Computed values

DD-PBE0 on HSE06 geometries predicts that Ta on Hf's site next to a vacancy of O in HfZrO4 in Pc (polar orthorhombic phase, Hf and Zr in alternate (001) planes, charge 0, spin 1/2, on the O site with 2 Hf and 2 Zr at a mean 2.19 Å, about C1 symmetry, nucleus: Ta with 6 O at 2.03 to 2.18 Å, part of the defect and with the most spin) has an atomic spin population (Voronoi partitioning) of 0.586 electrons.

r²SCAN-D4//ωB97X-D3(BJ) predicts that an intermediate of the gas-phase ligand exchange Hf(N(CH3)2)4 + BCl3 → Hf(N(CH3)2)3Cl + BCl2N(CH3)2 (singlet, with both the old and the new bonds) (remark: not checked against measurements) has an enthalpy at 298 K with respect to the infinitely separated reactants of -185.1 kJ mol⁻¹.